DFT (r2SCAN) gives C11b Cr2Al (#139) a lowest zone-center optical phonon frequency (negative if imaginary) of 227.2 cm^-1. MACE-MPA-0 (machine-learned potential) gives HgZnSeTe (#160) (uniaxial strain ∥ [0001]: -2%) a lowest zone-center optical phonon frequency (negative if imaginary) of 26.77 cm^-1. PET-OMat-S (machine-learned potential) predicts that Te3MoO12 (Cmmm) has a lowest zone-center optical phonon frequency (negative if imaginary) of -315.2 cm^-1. MACE-MPA-0 (machine-learned potential) gives AuAgMg2 (#123) a lowest zone-center optical phonon frequency (negative if imaginary) of 49.95 cm^-1.